Simulation summary

NaCdPbSb [F-43m]; vdW-DF3-opt2; E_f -0.1 eV/atom
Cu2InAlO4 [P2/m], biaxially strained by +1% in the (100) plane; SevenNet-l3i5 (machine-learned potential); energy relative to the unstrained structure 1.587 meV atom⁻¹; avg. in-plane stress (+ = tension) 2.106 GPa
TiCo3Pd5 [Imm2]; SevenNet-l3i5 (machine-learned potential); bulk modulus K 185 GPa
Rh [Fm-3m], +1% biaxial strain in the (110) plane; PBEsol; mean density of states in a window of roughly ±0.2 eV centred on E_F 1.335 states/eV per atom; mean Fermi velocity ⟨v_F⟩ 5.992 10⁵ m/s; energy relative to the unstrained structure 5.225 meV atom⁻¹; avg. in-plane stress (+ = tension) 6.019 GPa
Sb3Ga3N5As [P3m1]; r²SCAN+D3(BJ); mean atomic volume 17 A^3/atom
IrNi3Ge2Si2 [Amm2]; SevenNet-0 (machine-learned potential) (remark: doubtful: it relaxed to a cell whose proportions differ from the given one's by over 8%); bulk modulus K 208 GPa
BiGaCl6 [R-3]; r2SCAN; electron effective mass m* 0.87 m_e
SiH3F [P21/c], +2.25% shear strain between [001] and [010]; rVV10; electron effective mass m* 0.81 m_e
CrSbS2 [C2/m]; r²SCAN+rVV10; mean density of states in a window of roughly ±0.4 eV centred on E_F 0.151 states/eV per atom; maximum local spin moment 2.837 μ_B
NbFe6Ir [P4/mmm]; PBEsol; magnetic moment per atom 1.7 Bohr magnetons per atom
CSi5 [R32]; r2SCAN; mean atomic volume 16 A^3/atom
TiMo2S8 [P-3m1], at 1 GPa; HSE06+D3(BJ); calculated energy band gap 0.5 eV